Computed values

Q: What does HSEsol give for L12 titanium trialuminide [Pm-3m]?
A: The calculated E_gap is 0.00 eV.
Measurements on TiAl3 (phase not stated) find a band gap of 0 eV (metallic, no gap).

Q: What does DFT-LDA give for a two-dimensional structure of Ni₂AsSe₂ (two layers, parallel, Se over As)?
A: The calculated E_gap is 0.00 eV.

Q: What does DFT-LDA give for tetragonal SiS2 [I-42d]?
A: The calculated E_gap is 2.99 eV.

Task: estimate the DFT (r2SCAN) result for Ti6SnPb [P-3] (3 + 3 superlattice).
Answer: calculated E_gap 0.00 eV

Task: estimate the mBJ result for rhombohedral Zn₂HfSnO₆ [R3] (2 + 2 superlattice).
Answer: calculated E_gap 4.00 eV

Q: What does vdW-DF3-opt2 give for rhombohedral Sc₂AsBi [R-3m]?
A: The calculated E_gap is 0.00 eV.

Q: What does DFT (r2SCAN) give for orthorhombic Nb₃Ru [Cmcm]?
A: The calculated E_gap is 0.00 eV.

Task: estimate the HSE06+D3 result for monoclinic germanium disulphide [P2₁/c].
Answer: calculated E_gap 3.71 eV
Experimentally, GeS2 (amorphous) has an optical gap of 3.07 eV (298 K, Tauc gap).